Simulation summary

When the (11-23) facet of KGaGe (potassium gallium germanide) [P6₃/mmc] is calculated with r²SCAN, the surface energy is 0.59 J/m². We ran r²SCAN on the (0001) facet of Ba₅Ga₅Sb (barium gallium antimonide) [P-6m2] and found that its surface energy is 0.42 J/m². We ran GGA-PBEsol on the (3 1 0) facet of Ta₃Ga₂N (tantalum gallium nitride) [P4₁32] and found that its surface energy is 2.23 J/m². We ran r²SCAN on the (2 1 1) facet of Zn₂Ta₂O₇ (zinc tantalum oxide) [Fd-3m] (remark: perhaps lowered by a distortion) and found that its surface energy is 0.79 J/m². We ran r2SCAN+rVV10 on the BiI3-type VBr₃ (0001) surface and found that its surface energy is 0.11 J/m². When the (10-18) surface of AuTi5N4 [P63/mmc] is calculated with GGA-PBEsol, the surface energy is 2.21 J/m². When the (20-21) surface of HfZr4N [P63/mmc] is calculated with r²SCAN, the surface energy is 1.88 J/m². When the (112) surface of ScZr3Sb2 [P4mm] is calculated with r²SCAN, the surface energy is 1.40 J/m². We ran r2SCAN+rVV10 on the (001) surface of Cs2Ag2ZrTe4 [C222] and found that its surface energy is 0.39 J/m². When the intermetallic Ba₃LaIn₄ (1 0 3) surface [P4/mmm] is calculated with GGA-PBEsol, the surface energy is 0.62 J/m². We ran r²SCAN on the (310) surface of Sr2Cu(PO4)2 [C2/m] and found that its surface energy is 0.62 J/m². We ran r²SCAN on the intermetallic ThAu₂Al₂ (1 0 1) surface [P4/nmm] and found that its surface energy is 1.55 J/m². We ran r²SCAN on the Sc₃As₂S (0 1 0) surface [Immm] and found that its surface energy is 0.70 J/m². We ran r²SCAN on the intermetallic Lu₂ScNi₉ (01-15) surface [R3m] and found that its surface energy is 2.12 J/m². We ran r²SCAN on the intermetallic ScPtIn (11-21) surface [P-62m] and found that its surface energy is 1.24 J/m². When the YRbP₂O₇ (0 0 1) surface [P2₁/c] is calculated with r²SCAN, the surface energy is 0.51 J/m². We ran r²SCAN on the (103) surface of Y2Ir2Ge [Immm] and found that its surface energy is 1.39 J/m². We ran r²SCAN on the intermetallic Ti₂Ru (0 0 1) surface [I4/mmm] and found that its surface energy is 2.12 J/m². When the (0 1 0) facet of InTe₃ (indium telluride) [Cmcm] is calculated with r2SCAN+rVV10, the surface energy is 0.20 J/m². When the (10-17) surface of Sc4TiN4 [R-3m] is calculated with r²SCAN, the surface energy is 1.42 J/m². When the (100) surface of KAg2SbS4 [I-42m] is calculated with r²SCAN, the surface energy is 0.20 J/m². When the (3 1 0) facet of Ti₄Ni₄Ge₇ (titanium nickel germanide) [I4/mmm] (no spin) is calculated with r²SCAN, the surface energy is 1.60 J/m². We ran r2SCAN+rVV10 on the (1 5 0) facet of LaGe (lanthanum germanide) [Cmcm] and found that its surface energy is 1.13 J/m². When the intermetallic TaCuGa₂ (1 0 1) surface [I4/mmm] is calculated with r²SCAN, the surface energy is 1.41 J/m². We ran r²SCAN on the (1 1 1) facet of Zr₂Ni₂₁B₆ (zirconium nickel boride) [Fm-3m] (no spin) and found that its surface energy is 2.40 J/m². We ran r2SCAN+rVV10 on the (10-17) facet of NaSmTe₂ (sodium samarium telluride) [R-3m] and found that its surface energy is 0.48 J/m². When the ZnCu₂GeTeS₃ (0 0 1) surface [Cm] is calculated with r2SCAN+rVV10, the surface energy is 0.58 J/m². We ran r2SCAN+rVV10 on the Ga₂AuCuTe₂Se₂ (1 1 -1) surface [C2] and found that its surface energy is 0.41 J/m². When the intermetallic MoCr₇ (01-12) surface [R-3m] is calculated with r²SCAN, the surface energy is 2.68 J/m². We ran r2SCAN+rVV10 on the (02-21) facet of In₄SnSe₈ (indium tin selenide) [R3m] and found that its surface energy is 0.38 J/m². We ran r²SCAN on the (112) surface of InSn4Bi [C2/m] (remark: perhaps lowered by a distortion) and found that its surface energy is 0.24 J/m². We ran r²SCAN on the (11-20) surface of SrGaGeH [P3m1] and found that its surface energy is 0.85 J/m².